At the DFT-r2SCAN level, amorphous Co60P20Zr15B5 (remark: a learned potential made the glass) shows a density of 7.550 g cm⁻³, an average atomic coordination of 11.4, a mean bond distance of 2.561 Å and a formation energy of -0.357 eV/atom.